Crystal  Space group  Functional  Result
orthorhombic Al2GaAgSr  Imm2, #44  DFT (r2SCAN)  Bader volume averaged over Sr sites 19.3 Å^3; Bader volume averaged over Ag sites 25.6 Å^3; Bader volume averaged over Ga sites 27.4 Å^3; Bader volume averaged over Al sites 17.7 Å^3
rhombohedral ZnPt3Sc4  R-3m, #166  DFT (r2SCAN)  Bader volume averaged over Sc sites 10.5 Å^3; Bader volume averaged over Pt sites 27.3 Å^3; Bader volume averaged over Zn sites 19.1 Å^3